Simulation summary

We ran r2SCAN+rVV10 on initially bare tetragonal SrTiO3(001), SrO-ended, after adsorbing 14.9 HCl per nm² (1.21 nm² cell) (remark: a lower structure may exist; a rebuilt layer, which a real surface needn't reach; from a provisional projection) and found that its initial-state average ICOHP of the back bonds to O left unbroken, for surface Ti that gains 1 added Cl neighbors is -4.44 eV and its ⟨ICOHP⟩ of intact Ti–O backbonds, after modification, surface Ti with 1 added Cl is -4.60 eV.